{"compound": "Pnma YF3(010) on F-43m SiGe(110)", "method": "r2SCAN+rVV10 with HSE06 band edges", "hole barrier from YF₃ into SiGe [eV]": -6.34, "electron barrier from SiGe into YF₃ [eV]": 2.97}
{"compound": "CaPt/a-Al₂O₃ interface", "method": "r²SCAN", "remark": "a learned potential made the glass; this method failed a lab check: effective work function on HfO₂", "effective work function (EWF) [eV]": 3.41}
{"compound": "P63/mmc Tc(10-11) on R-3c InF3(10-14)", "method": "r2SCAN+rVV10", "smallest cross-interface atomic separation [Å]": 2.02, "interface dipole potential [eV]": -1.96}
{"compound": "orthorhombic Sb₂S₃(100) with a tetragonal Ti₂N(111) overlayer", "method": "r2SCAN+rVV10 with HSE06 band edges", "remark": "this method failed a lab check: a barrier's change between two metals on one substrate", "n-type Schottky barrier [eV]": 0.947, "p-type Schottky barrier [eV]": 0.838}
{"compound": "Fm-3m NbC(100) on Pm-3m ErMg(100), fit 2", "method": "r2SCAN+rVV10", "work of separation [J m-2]": 2.42, "smallest cross-interface atomic separation [Å]": 2.36, "work function difference (NbC minus ErMg) [eV]": 0.532}
{"compound": "P63/mmc MoS2(0001) on Pnma BaI2(100)", "method": "r2SCAN+rVV10 with HSE06 band edges", "hole barrier from MoS₂ into BaI₂ [eV]": 1.25, "electron barrier from BaI₂ into MoS₂ [eV]": -1.20}
{"compound": "R-3m NaYS2(0001) on R-3m RbLuS2(0001)", "method": "r2SCAN+rVV10 with HSE06 band edges", "hole barrier from NaYS₂ into RbLuS₂ [eV]": -0.107, "electron barrier from RbLuS₂ into NaYS₂ [eV]": -0.158}
{"compound": "(0 0 1)-oriented NbW₉ surface", "space_group": "P-1", "method": "r²SCAN", "surface energy per unit area [J m-2]": 3.82}
{"compound": "Zr3P", "space_group": "P42/n", "system": "(100) surface", "method": "r²SCAN", "vacuum work function [eV]": 3.34}
{"compound": "Im-3m Li(100) on P21/c Co2Al9(001)", "method": "r2SCAN+rVV10", "work of separation [J m-2]": 1.90, "smallest cross-interface atomic separation [Å]": 2.65, "work function difference (Li minus Co₂Al₉) [eV]": -1.04}
{"compound": "a-Ti₀.₉Y₀.₁O₁.₉₅ on a 4H-SiC substrate", "method": "r2SCAN with hybrid band edges", "remark": "a learned potential made the glass", "hole injection barrier [eV]": 1.99}
{"compound": "(1 1 3)-oriented Co₂Rh₂Be₃Si surface", "space_group": "P-4m2", "system": "spin-paired calculation", "method": "r²SCAN", "vacuum work function [eV]": 4.66}